DFT results

Formula & Space group & Theory & Remark & Result \\
\hline
KMgCuS2 & P2/c & r²SCAN & doubtful & hole mass (harmonic mean over directions) 1.084 m_e \\
GaAlCs2F8 & I4/mmm & GGA-PBEsol & - & hole mass (harmonic mean over directions) 2.236 m_e; shear modulus (Hill average) 30.35 GPa; Young's modulus (Hill average) 76.90 GPa; highest zone-centre vibration of the computed cell 665.4 cm⁻¹; Poisson's ratio (Hill average) 0.267; longitudinal speed of sound in a polycrystal 4.570 km/s \\
HgCd2SeTe2 & C2 & GGA-PBEsol & - & hole mass (harmonic mean over directions) 0.428 m_e; shear modulus (Hill average) 16.72 GPa; Young's modulus (Hill average) 43.70 GPa; Poisson's ratio (Hill average) 0.307; longitudinal speed of sound in a polycrystal 2.837 km/s \\
CdZnMg2Te4 & Pm & GGA-PBEsol & - & hole mass (harmonic mean over directions) 0.324 m_e; shear modulus (Hill average) 13.89 GPa; Young's modulus (Hill average) 37.35 GPa; highest zone-centre vibration of the computed cell 260.0 cm⁻¹; energy of mixing from MgCdTe2 and MgZnTe2 in the Pmn21 structure 3.172 meV/atom; Poisson's ratio (Hill average) 0.345 \\
InGa2AlP3Sb & Cm & r²SCAN & - & hole mass (harmonic mean over directions) 0.241 m_e; highest zone-centre vibration of the computed cell 391.7 cm⁻¹; energy of mixing from In3AlP3Sb and Ga3AlP3Sb in the R3m structure 14.86 meV/atom \\
CdBaOPo & P6_3mc & GGA-PBEsol & - & hole mass (harmonic mean over directions) 0.190 m_e; shear modulus (Hill average) 17.29 GPa; Young's modulus (Hill average) 45.28 GPa; elastic constant C11 72.56 GPa; elastic constant C12 40.05 GPa \\
AgRb5O2Te & P4/mmm & AM05 & doubtful & hole mass (harmonic mean over directions) 2.014 m_e \\
Mo2W2SeS7 & P1 & r2SCAN+D3(BJ) & - & hole mass (harmonic mean over directions) 0.723 m_e; highest zone-centre vibration of the computed cell 452.5 cm⁻¹; energy of mixing from WMoSe4 and WMoS4 in the Cm structure 1.671 meV/atom \\
ZnSnTe2 & P3m1 & r²SCAN & - & hole mass (harmonic mean over directions) 0.233 m_e \\
ScGaAl2N4 & R3m & GGA-PBEsol & - & hole mass (harmonic mean over directions) 0.754 m_e; shear modulus (Hill average) 57.00 GPa; Young's modulus (Hill average) 154.6 GPa; elastic constant C11 315.0 GPa; elastic constant C12 121.6 GPa \\
GaKPH & P3m1 & PBEsol+D3(BJ)+SOC & doubtful & hole mass (harmonic mean over directions) 0.368 m_e \\
NaMgSb & F-43m & GGA-PBEsol & - & hole mass (harmonic mean over directions) 0.222 m_e; shear modulus (Hill average) 20.95 GPa; Young's modulus (Hill average) 52.12 GPa; elastic constant C11 62.25 GPa; elastic constant C12 19.82 GPa \\
CsSbTe2 & R-3m & MVS & doubtful & hole mass (harmonic mean over directions) 0.621 m_e \\
In2AgAsS2 & I-4m2 & TASK & - & hole mass (harmonic mean over directions) 0.288 m_e \\
ordered AlAs0.25Sb0.75 & P-4m2 & r²SCAN & - & hole mass (harmonic mean over directions) 0.215 m_e; shear modulus (Hill average) 34.80 GPa; Young's modulus (Hill average) 87.47 GPa; elastic constant C11 113.0 GPa; elastic constant C12 23.56 GPa \\
Cs4KClI4 & Immm & SCAN+rVV10 & - & hole mass (harmonic mean over directions) 2.012 m_e \\
Li5PSe & P4/mmm & GGA-PBEsol & doubtful & hole mass (harmonic mean over directions) 0.449 m_e \\
Zn3BeSeTe3 & Amm2 & mBEEF & - & hole mass (harmonic mean over directions) 0.279 m_e \\
Cs3KH4 & Cmmm & HSE & doubtful & hole mass (harmonic mean over directions) 0.757 m_e \\
PtYLiSi & F-43m & LDA & - & hole mass (harmonic mean over directions) 0.303 m_e \\
CsSbTeO6 & P312 & AM05 & - & hole mass (harmonic mean over directions) 2.739 m_e \\
Mg3Be3Se4Te2 & P3m1 & GGA-PBEsol & - & hole mass (harmonic mean over directions) 0.442 m_e; shear modulus (Hill average) 21.71 GPa; Young's modulus (Hill average) 57.27 GPa; elastic constant C11 83.02 GPa; elastic constant C12 34.16 GPa \\
Sc3RbK2Te6 & Cm & AK13 & doubtful & hole mass (harmonic mean over directions) 0.487 m_e \\
AgKCsSb & P2_1/m & GGA-PBEsol & doubtful & hole mass (harmonic mean over directions) 1.733 m_e \\
SnPtScLi & F-43m & AM05 & - & hole mass (harmonic mean over directions) 0.352 m_e \\
In2SnSi3O11 & P1 & MS1 & - & hole mass (harmonic mean over directions) 5.382 m_e \\
Be2Cd4STe5 & P3m1 & GGA-PBEsol & - & hole mass (harmonic mean over directions) 0.224 m_e \\
CdAgCsO2 & C2/m & N12 & doubtful: the gap is so narrow that the bands may be inverted & hole mass (harmonic mean over directions) 1.541 m_e \\
CdZnMg2Se4 & Cm & r2SCAN-L & - & hole mass (harmonic mean over directions) 0.470 m_e \\
Sr2Mg2SeS3 & Pmm2 & r²SCAN & - & hole mass (harmonic mean over directions) 0.606 m_e; highest zone-centre vibration of the computed cell 378.1 cm⁻¹ \\
LuTeH & P-6m2 & r2SCAN+D4 & - & hole mass (harmonic mean over directions) 0.189 m_e \\
RbMgCsF4 & I4mm & rev-vdW-DF2 & - & hole mass (harmonic mean over directions) 2.245 m_e \\